Calculated properties

Cr2VO5 in I41/amd; r2SCAN+U; E_hull 84 meV per atom; theoretical density 4.11 g cm⁻³
Au2Bi3 in C2/c; r2SCAN+rVV10; enthalpy of formation 0.06 eV per atom
C₂₀H₂₈N₄NiO₁₄ in P1̄; r2SCAN+rVV10; magnetization 0.041 T
YCu₄P₃ in P4/mmm; r2SCAN; DOS(E_F) 0.14 per eV per atom